DFT results

Zr2Zn in C2/m, no. 12 by MS-PBEl (remark: doubtful: it includes the strain energy of another functional's geometry) → ΔHf -0.20 eV atom⁻¹
Sr4Br3ClI4 in P1 by DFT (LDA) (remark: doubtful: it includes the strain energy of another functional's geometry) → ΔHf -2.40 eV atom⁻¹
HfPdCuGe2 in I-4m2, no. 119 by r2SCAN+SOC → ΔHf -0.37 eV atom⁻¹
BaSr2La3N3O3 in Cm, no. 8 by SOGGA11 (remark: doubtful: it includes the strain energy of another functional's geometry) → ΔHf -1.60 eV atom⁻¹
ordered Mg0.25Zn0.75S0.5Se0.5 in Pm, no. 6 by r2SCAN+rVV10 → ΔHf -1.05 eV atom⁻¹
Rb2LiBi in Cmcm by DFT-PBEsol → ΔHf -0.42 eV atom⁻¹
HfSn2Se6 in C2/m, no. 12 by DFT (LDA) (remark: doubtful: it includes the strain energy of another functional's geometry) → ΔHf -0.62 eV atom⁻¹
cubic aluminum monophosphide by BLYP → ΔHf -0.88 eV atom⁻¹; vs measured: formation enthalpy -166.5 kJ/mol (single crystal, 298 K)
TiWNbC3 in P3m1, no. 156 by SevenNet-l3i5 (machine-learned potential) → ΔHf -0.48 eV atom⁻¹
scheelite lutetium orthoniobate by SevenNet-l3i5 (machine-learned potential) → ΔHf -3.12 eV atom⁻¹
HfZr2S3Se3 in P3m1, no. 156 by HSE06+D3(BJ) (remark: doubtful: it includes the strain energy of another functional's geometry) → ΔHf -1.69 eV atom⁻¹
PdNiCuIn in I-4m2 by optB88-vdW → ΔHf -0.16 eV atom⁻¹